Simulation summary

Compound	Space group	Functional	Average ε$_∞$	Isotropically averaged refractive index n(λ → ∞)
Mg$_3$Si$_2$GeN$_3$P$_3$	P31m	r²SCAN	6.668	2.582
I-gold(I) bromide	I4$_1$/amd	PBE+D3(BJ)	5.643	2.376
Al$_6$SbP$_2$As$_3$	P31m	PBEsol	9.730	3.119
ordered ZnSn$_{0.5}$Ge$_{0.5}$O$_3$	R3	LDA	4.516	2.125